Simulation summary

With transition-state theory on optB88-vdW//r²SCAN+rVV10 (no better than guessing on published processes), we obtain for the initial uptake of HfCl4 after the inhibitor aniline (100 Pa; a full layer wherever it stays) on wurtzite CoO(0001) with 5.7 bridging OH per nm² (a model of cobalt's native oxide) versus amorphous SiO2 with 4.1 OH per nm² (precursor pressure at the surface 10 Pa) (remark: r2SCAN+rVV10 missed its lab check on sticking probabilities; first steps on ideal surfaces, not a film's selectivity; one patch of a glass that a learned potential made; the slab has a lower form; this approach missed its lab check on selectivity; this method nearly closes the oxide's gap; uptake on oxidised Co may be too high) a log10 of the uptake rate on oxidised Co over that on SiO2 (150 °C) of 0.0.